DFT results

Task: estimate the r²SCAN-D4//ωB97X-D3(BJ) result for gaseous Mo(allyl)3⁺ (singlet, cation of: tris(allyl)molybdenum) (remark: a ground state's spin is unsure).
Answer: Eel(S = 1) − Eel(S = 0) 0.05 eV

Task: estimate the r2SCAN result for the coherent twin boundary on (111) in ZnTe (F-43m) (a rotation twin, repeated every 36 Å) (remark: not checked against measurements; a shift away from the gap comes only from the repetition).
Answer: computed bandgap narrowing -0.001 eV, valence band maximum relative to that of the perfect crystal 0.005 eV and E_CBM − E_CBM(perfect crystal) 0.006 eV

Task: estimate the HSE06 result for Nb at the Hf position (NbHf) in monoclinic HfO2 (P2_1/c) (remark: less sure for a partly filled d or f shell; the host's gap may be too narrow; this method missed its lab check).
Answer: ε(1+/0) − Ev 3.75 eV, Ec − ε(1+/0) 1.94 eV, ε(0/1−) − Ev 4.51 eV and Ec − ε(0/1−) 1.17 eV

Q: What does r²SCAN+rVV10 give for α-cristobalite SiO2(101) precovered with 4.9 F/nm², with 1.8 O/nm² each then replaced by 2 F (cell area 1.63 nm²)?
A: The mean Bader charge of added F bonded to 1 Si is -0.86 e and the d_F-Si (avg.), added F bound to 1 Si is 1.573 Å.

Q: What does ωB97X-D3(BJ) give for the reactant complex (RC) of the protolysis RhCl(CO)2(g) + H2O2(g) → Rh(OOH)(CO)2(g) + HCl(g) (S = 0)?
A: The Rh-Cl bond length (bond that breaks during the reaction) is 2.32 Å, the Mayer bond order (MBO) of the Rh–Cl bond cleaved during the reaction is 0.69, the H-O bond length (bond that breaks during the reaction) is 0.99 Å, the Mayer bond order (MBO) of the H–O bond cleaved during the reaction is 0.90, the Rh–O distance (bond formed in the reaction) is 2.17 Å and the Rh-O MBO (bond formed on reaction) is 0.32.

Task: estimate the DD-r²SCAN result for Te on O's site in monoclinic ZrO2 (P21/c) (on the O site with 4 Zr neighbours at a mean 2.21 Å, net spin 1 μB at charge +5 and 0 μB at charge +4, in a metastable form at charge +5) (remark: it has rearranged away from the named sites; one charge is never the lowest (negative U); an unsure charge correction; the host also self-traps holes; such values missed their lab check).
Answer: vertical emission energy for recombination of a valence band hole with the defect in charge state +4 0.28 eV and vertical optical transition energy for hole ionization at q = +5 2.33 eV

Task: estimate the CCSD(T)//ωB97X-D3(BJ) result for the gas-phase dissociative ionization e⁻ + GaMe(OEt) → Ga(OEt) + CH3⁺ + 2 e⁻ (remark: not checked against measurements).
Answer: thermochemical threshold at 0 K 10.68 eV

Q: What does rev-vdW-DF2 on r²SCAN+rVV10 geometries give for the reaction Si-H + H2 → Si-H + H2 of one molecule with one Si-H bond in a-SiN:H with 20 at.% H (Si44N62H26 model) (local environment of one 1.49 Å bond selected for an energetically low transition state: target Si linked to 1 H and 3 N, outgoing H to 1 Si) (remark: the same calculation in r2SCAN+rVV10 missed its lab check on reaction energies; the glass is a bond-switching model; an exchange, so it measures only a rearrangement of the glass)?
A: The final-state energy relative to the free reactant molecule and pristine glass (by-product in the gas phase, negative if exoergic) is 0.00 eV.

Q: What does rev-vdW-DF2 give for Al(CH3)* + H* → Al* + CH4* on the W(110) surface?
A: The Al-C bond length in the transition state (breaking bond) is 2.14 Å, the r(C···H) of the newly forming bond in the transition structure is 1.49 Å, the imaginary frequency of the transition state (magnitude, rigid slab) is 1389 cm⁻¹, the Q_ads^TS (Bader, net) is 0.60 e and the ΔE_ZPE‡ for the forward reaction is -0.04 eV.

Task: estimate the r²SCAN-D4//ωB97X-D3(BJ) result for the gas-phase dissociative electron attachment e⁻ + Ti(MeCp)F3 → TiF3⁻ + MeCp (remark: not checked against measurements).
Answer: thermochemical threshold at 0 K 2.40 eV

Task: estimate the PBEsol result for the Cu monomer at an A step (square microfacet) on Ru(0001).
Answer: minimum Ru distance at the step's foot 2.50 Å, atoms-in-molecules (Bader) charge at the step foot 0.03 e and absolute Hirshfeld spin moment at the foot of the step 0.00 μB

Q: What does HSE06 give for a Ga vacancy near the interface of Al2O3 on GaN(0001) (1.6 Å deep in GaN from interface 2, the N-polar (000-1) face of GaN in contact with Al2O3, 4-fold N coordinated) (remark: one site in one model; the defect moves or rebonds away from this site; not converged with the cell's size; this method missed its lab check; includes rebonding)?
A: The trap energy ET − Ev in GaN band-edge reference, vertical transition +4 → +3 is 1.16 eV, the Franck-Condon shift in the final state of the +4 → +3 charge transition is 0.72 eV, the trap energy ET − Ev in GaN band-edge reference, vertical transition +3 → +4 is -0.47 eV, the Franck-Condon shift in the final state of the +3 → +4 charge transition is 0.91 eV and the mass-weighted distortion ΔQ (+4/+3) is 6.0 amu^½ Å.

Q: What does r2SCAN give for La2O3 (P-3m1) (A-type structure, in tension along [10-10], other stresses relaxed)?
A: The transverse strain along [-12-10] at 26.2% tensile strain is -7.3 % and the transverse strain along [-12-10] at 27.5% tensile strain is -6.3 %.

Q: What does PBE0-D3(BJ)//ωB97X-D3(BJ) give for the gas-phase ion-pair formation e⁻ + C2F3Br → C2F3⁺ + Br⁻ + e⁻ (parent molecule: bromotrifluoroethylene) (remark: not checked against measurements; a ground state's spin is unsure)?
A: The thermochemical threshold at 0 K is 10.04 eV.

Q: What does HISS give for Sn on Ge's site next to interstitial H in diamond-cubic Ge (Fd-3m) (net spin 0 μB at charge +1 and 1 μB at charge 0, in a metastable form at charge +1) (remark: one charge is never the lowest (negative U); the pair isn't bound at some charges; one charge would lose its carrier to a band; such values missed their lab check)?
A: The vertical emission energy for radiative electron capture at charge state +1 is 0.95 eV and the vertical optical transition energy for hole ionization at q = +1 is 0.11 eV.

Q: What does scalar-relativistic CCSD(T) give for a single gas-phase pair of neutral Cu and Ag atoms (lowest state found, impact parameter b = 0, vs. Ecm) (remark: not checked against measurements)?
A: The distance of closest approach at 1 eV is 1.837 Å, the distance of closest approach at 3 eV is 1.737 Å, the distance of closest approach at 10 eV is 1.557 Å, the distance of closest approach at 30 eV is 1.344 Å and the distance of closest approach at 100 eV is 1.084 Å.

Task: estimate the optB88-vdW on rev-vdW-DF2 geometries result for an ordered monolayer of the phosphonic acid C12H27O3P (R-PO(OH)2 → RPO3* + H2, R = dodecyl) on Cu(111) (clean surface) (remark: not checked against measurements; a small difference, which magnifies errors).
Answer: differential reaction energy per molecule from 3.64 to 4.55 molecules/nm² (negative = favorable) -4.0 eV

Task: estimate the rev-vdW-DF2//r²SCAN+rVV10 result for the etch reaction MgCl2(s) + HCOOH(g) → MgCl(HCOO)(g) + HCl(g) of bulk MgCl2 crystal (R-3m) (remark: only r2SCAN+rVV10 has a lab check's verdict).
Answer: overall reaction energy, normalised to the number of atoms removed 2.19 eV

Task: estimate the PBE0-D3(BJ)/SMD//B3LYP-D4 result for HF + B(NH2)2(NHB(OH)(NH2)) → B(NH2)3 + BF(OH)(NH2) (in water) (pure water as a continuum only, non-dissociated solutes at 1 mol/L) (remark: ωB97M-V favors borates' fluorination far too much, to judge by measurements; the continuum hydrates HF too weakly).
Answer: reaction free energy at 25 °C -57.5 kJ mol⁻¹

Task: estimate the PBE0-D3(BJ) result for gaseous BH(NMe2)2.
Answer: d(B-H), centre to ligand 1.202 Å, d(B-N), centre to ligand 1.416 Å, intrinsic atomic orbital partial charge on the central boron 0.15 e and atoms-in-molecules (AIM) charge of the central B atom 2.11 e

Q: What does a collision-limit estimate on ωB97M-V//PBE0-D3(BJ) give for the gas-phase reaction GaMe3(SMe2) → GaMe3 + Me2S (remark: not checked against measurements)?
A: The common logarithm of an upper bound on the high-pressure-limit rate constant in s⁻¹ at 200 °C is 11.8 and the common logarithm of an upper bound on the high-pressure-limit rate constant in s⁻¹ at 300 °C is 12.8.

Task: estimate the harmonic transition-state theory on r²SCAN+rVV10//rev-vdW-DF2 result for the reaction CH2CH* → C2H2* + H* on Si-terminated tetragonal WSi2(112) (remark: the same calculation in rev-vdW-DF2 missed its lab check on barriers).
Answer: log10 of the forward rate coefficient in s⁻¹ at 200 °C -2.4, log10 of the forward rate coefficient in s⁻¹ at 300 °C 0.2, log10 of the forward rate coefficient in s⁻¹ at 400 °C 2.1 and base-10 logarithm of the per-site reverse rate constant in s⁻¹ at 300 °C and unit coverages -1.8

Task: estimate the r²SCAN+SOC result for W2N (I4_1/amd) (r2SCAN-optimized geometry) (remark: the lattice has imaginary phonons at 295 K in one or more functionals).
Answer: average Fermi velocity 5.05 ×10⁵ m/s

Q: What does r²SCAN+rVV10 give for polar Pca2₁ ZrO2 with cation-site Ga and anion-site F fractions of 6.25% and 3.12% respectively (fully relaxed at zero stress, one Zr30Ga2O62F2 special quasirandom structure, uniform switching path that exchanges the polar and spacer layers) (remark: this method missed its lab check; real films switch at far lower fields)?
A: The intrinsic Ec from the steepest slope of the path (forward) is 8.7 MV/cm and the intrinsic coercive field from max. dE/dP along the path, backward switching is 4.0 MV/cm.